First-principles data

| Crystal | System | Method | Remark | Binding energy (positive if bound) relative to a free OH radical (charge 0 before and after) [eV] | Binding energy (positive if bound) relative to a free OH radical (Fermi level at the VBM of 4H-SiC) [eV] | Binding energy (positive if bound) relative to a free OH radical (Fermi level at mid-gap of 4H-SiC) [eV] | Binding energy (positive if bound) relative to a free OH radical (Fermi level at the CBM of 4H-SiC) [eV] |
|---|---|---|---|---|---|---|---|
| a Si dangling bond (backed by three C) with added OH near the interface of nitrided SiO2 on the polar faces of 4H-SiC | 0.7 Å into the 4H-SiC from interface 1, the Si face, (0001), of 4H-SiC against nitrided SiO2 | HSE | one site in one model; the site was built around H, so may be tight; a lower structure may be missing; its depth differs with its charge; not checked against measurements | 5.33 | 3.79 | 5.33 | 5.03 |